{"compound": "As2 Cs2 Hg1 K2", "space_group": "#166", "system": "point defect V_{K}^{0}, 28-site supercell", "method": "r2SCAN+D3(BJ)-ATM", "remark": "doubtful: the moment doesn't fit the electron count, so bands are partly filled on this k-mesh", "calculated largest gap near E_F [eV]": 0.989, "calculated energy gap between occupied and unoccupied states [eV]": 0.000}
{"compound": "Au2 Ba1 Ga2", "space_group": "#139", "system": "point defect Pd_{Au}, 1 out of 10", "method": "HSE06", "electronic DOS in a window of about ±0.4 eV centered on the Fermi energy [states/eV per atom]": 0.454}
{"compound": "Co3 Cu3 Pt2", "space_group": "#21", "method": "rev-vdW-DF2", "formation energy per atom [eV/atom]": 0.03}
{"compound": "Cu1 Ni2 W1", "space_group": "#123", "system": "(110)-oriented surface, 7.5 Å slab", "method": "PBEsol", "surface energy [J/m^2]": 2.74}
{"compound": "Br3 Cl1 Mg1 Rb2", "space_group": "#71", "method": "HSE12+SOC", "calculated band gap E_g [eV]": 5.52}
{"compound": "Ni1 Pt2 V1", "space_group": "#22", "method": "N12", "electronic DOS in a window of about ±0.4 eV centered on the Fermi energy [states/eV per atom]": 1.068}
{"compound": "I1 Mo3 Se3", "space_group": "#148", "system": "point defect V_{I}^{0}, 28-site supercell", "method": "HSE06", "electronic DOS in a window of about ±0.4 eV centered on the Fermi energy [states/eV per atom]": 0.359}
{"compound": "B4 Ta3 W3", "space_group": "#5", "system": "point defect V_{B}^{0} (site 3 of 3), 30-site supercell", "method": "HSE06", "electronic DOS in a window of about ±0.4 eV centered on the Fermi energy [states/eV per atom]": 0.240}
{"compound": "Cs1 Li4 O8 Rb3 Si2", "space_group": "#1", "method": "PBE0", "remark": "doubtful: it includes the strain energy of another functional's geometry", "E_mix (ref. Rb2Li2SiO4 and Cs2Li2SiO4, both P-1) [meV per atom]": -0.179}
{"compound": "Ir1 Li2 Si3", "space_group": "#194", "method": "r²SCAN", "formation energy per atom [eV/atom]": -0.51}
{"compound": "Co1 Fe1 Pd2", "space_group": "#139", "system": "point defect V_{Fe}^{0}, 32-site supercell", "method": "PBEsol+DMFT", "largest long-lived d-shell local moment in the paramagnetic state [μ_B]": 2.878, "max. d-shell μ_inst [μ_B]": 3.000}
{"compound": "O2 Sc1 Y1", "space_group": "#166", "system": "(10-10)-oriented surface, 10.2 Å slab", "method": "HSE12s", "remark": "doubtful: it includes the strain energy of another functional's geometry", "surface energy [J/m^2]": 1.14}
{"compound": "Sc2MnRh3", "space_group": "Cmmm", "system": "(010) surface, 13.1 Å film", "method": "PBEsol", "total magnetic moment per atom [Bohr magnetons per atom]": 0.72}
{"compound": "Hf1 Pd9 Zn2", "space_group": "#123", "system": "point defect Au_{Pd} (site 3 of 4), 1 out of 18", "method": "r²SCAN", "ΔE_sub [eV]": -0.10}
{"compound": "Sn2Si2CGe3", "space_group": "Cmm2", "system": "P substituting for C (next to 4 Sn), 16.7% P", "method": "r²SCAN", "electronic DOS in a window of about ±0.4 eV centered on the Fermi energy [states/eV per atom]": 0.089}
{"compound": "CsKAc2Cl8", "space_group": "Imma", "method": "HSE06", "formation energy per atom [eV/atom]": -2.45}